{"compound": "hexagonal UIr₃B₂ (uranium iridium boride)", "space_group": "P6/mmm", "system": "Fe dopant on an Ir site, 1 in 18", "method": "PET-OMat-S (machine-learned potential)", "substitutional energy [eV]": 0.3}
{"compound": "orthorhombic intermetallic HfZn₂Ga₂(001)", "space_group": "Cmcm", "system": "7.7 Å film", "method": "r2SCAN", "WF [eV]": 4.4}
{"compound": "monoclinic HfSe₃ (hafnium selenide)", "space_group": "P2₁/m", "system": "2D sheet, 3 layers", "method": "r2SCAN", "conduction band minimum below the vacuum level [eV]": 4.9}
{"compound": "SrBa2PbTe4", "space_group": "P2/m", "method": "HSE06", "theoretical E_gap [eV]": 2.6}